DFT results

## Si(110) with H termination away from the reaction site, reaction SiHCl3(g) → SiHCl2* + Cl* (dissociative adsorption) at two bonded surface atoms (bare Si and bare Si), slab model with a 1.25 nm² lateral cell
transition-state theory on HSE06-D3(BJ)//r2SCAN+rVV10 with a CCSD(T) cluster correction results
remark: r2SCAN+rVV10 missed its lab check on barriers
log10(k/s⁻¹) from the adsorbed state at 800 °C: 10.4
log10(k/s⁻¹) from the adsorbed state at 1000 °C: 10.6